DFT results

Within r2SCAN+D3(BJ), an isolated sheet of InGaSeTe (remark: doubtful) is found to have an electron affinity (EA) of 3.95 eV. Within rev-vdW-DF2, an isolated sheet of GeSb2Se4 (remark: doubtful) is found to have an electron affinity (EA) of 5.73 eV. Within PBE+D3, an isolated sheet of InGaSe2 (indium gallium selenide) (two monolayers in the same orientation, selenium above selenium) (remark: doubtful) is found to have an electron affinity (EA) of 4.70 eV. An isolated sheet of WSSe (bilayer, 180° twist, S above a hollow site) was studied in vdW-DF-cx (remark: doubtful), where its electron affinity (EA) equals 3.40 eV.